Within r2SCAN, a neutral O interstitial in GeSi13C2 (Cm) (32-atom cell) is found to have a displacement d_max of the most displaced host atom of 0.465 Å.
The neutral Zr vacancy (VZr) (site 3 of 3) in Ga₆Zr₁₀N (P3̄1m) (34-atom host supercell) was studied in r2SCAN, where its displacement d_max of the most displaced host atom equals 0.304 Å.
A neutral Ga self-interstitial (Gaᵢ) in GaPt₂SrGe (P4/nmm) (30-atom host supercell) was studied in r2SCAN, where its displacement d_max of the most displaced host atom equals 1.044 Å.
A neutral La interstitial in NaSrLaBr6 (P3) (27-atom cell) was studied in r2SCAN, where its displacement d_max of the most displaced host atom equals 1.603 Å.
Within r2SCAN, a neutral N self-interstitial (Nᵢ) in Ti₂Hf₂CN₃ (R3m) (32-atom host supercell) is found to have a displacement d_max of the most displaced host atom of 0.256 Å.
The neutral N vacancy (VN) (site 1 of 4) in Sn₃Si₃N₈ (C2) (28-atom host supercell) was studied in HSE06, where its displacement d_max of the most displaced host atom equals 0.346 Å.
Neutral Li at an interstitial site (Liᵢ) in AlAgSiTe₄ (I4̄) (35-atom host supercell) was studied in r2SCAN, where its displacement d_max of the most displaced host atom equals 0.136 Å.
Neutral He at an interstitial site (Heᵢ) in CuAgK₂F₆ (I4/mmm) (30-atom host supercell) was studied in r2SCAN, where its displacement d_max of the most displaced host atom equals 0.246 Å.
A neutral S self-interstitial (Sᵢ) in Zr₂Hf₂S₅Se₃ (P3m1) (36-atom host supercell) was studied in r²SCAN+D3(BJ), where its displacement d_max of the most displaced host atom equals 1.037 Å.
Within r2SCAN, a neutral In interstitial in In3Ga4AlN8 (R3m) (48-atom cell) is found to have a displacement d_max of the most displaced host atom of 2.303 Å.
Within PBEsol, a neutral Ti self-interstitial (Tiᵢ) in Co₅Ti₆ (Cmmm) (33-atom host supercell) is found to have a displacement d_max of the most displaced host atom of 0.126 Å.
Within r²SCAN+D3(BJ), a neutral Se self-interstitial (Seᵢ) in Zr₃HfS₄Se₄ (P1) (24-atom host supercell) is found to have a displacement d_max of the most displaced host atom of 0.945 Å.